Simulation summary

We ran r2SCAN+rVV10 on Pm-3m LaAlO3(110) on Cmcm YBO3(100) and found that its work of separation is 1.65 J/m², its shortest distance across is 2.14 Å and its interface dipole is 1.22 eV.
We ran r2SCAN+rVV10 on Im-3m Li(110) on Pm-3m YB6(110), fit 3 and found that its work of separation is 2.56 J/m², its shortest distance across is 2.19 Å and its contact potential is -2.28 eV.